1. GaAlS2I2 (space group Pc): HSE06+D3(BJ) calculated band gap 2.09 eV
2. barium copper bismuth selenide BaCuBiSe3 (space group P21/m), (010) surface, 8.3 Å slab: HSE06 calculated band gap 1.86 eV
3. intermetallic Mg2NiGa3, (010)-cut slab, slab thickness of about 8 Å, indexed in the ordered cell, Mg atoms nearest the surface replaced with In: HSE06 calculated band gap 0.00 eV
4. (10-10) intermetallic BaPd2Ga surface (space group P63/mmc), 7.6 Å slab: r2SCAN+SOC calculated band gap 0.00 eV
5. face-centered cubic palladium: HSE06 calculated band gap 0.00 eV [measured: band gap = 0 eV (a metal, no gap)]
6. tin nickel fluoride Sn2NiF6 (space group P-3), (10-10) surface, 20.3 Å slab: r²SCAN calculated band gap 2.59 eV
7. yttrium indium carbide Y6In2C (space group Fm-3m): HSE06 calculated band gap 0.00 eV
8. scandium zirconium nitride Sc4ZrN4 (space group I4/m), (101) surface, 11.4 Å slab: HSE06 calculated band gap 0.00 eV
9. Ta3V2C5 (space group I4/mmm): HSE06 calculated band gap 0.00 eV
10. NbW4Mo2 (space group Fmm2): HSE06 calculated band gap 0.00 eV
11. (100) intermetallic Ga6Sn surface (space group P4/nbm), 8.6 Å slab: HSE06 calculated band gap 0.00 eV
12. monoclinic aluminum niobate: r²SCAN calculated band gap 4.02 eV
13. (110) intermetallic TaFe surface (space group Pm-3m), 8.6 Å slab: LDA calculated band gap 0.00 eV
14. Zr2RuGe2 (space group P4/mbm), (100) surface, 6.4 Å film: HSE06 calculated band gap 0.00 eV
15. La3PSe2 (space group Immm), (001) surface, 19.2 Å film: LDA calculated band gap 0.00 eV
16. potassium cadmium zinc arsenide KCd2Zn2As3 (space group R-3m), (11-20) surface, 8.4 Å slab: HSE06 calculated band gap 1.16 eV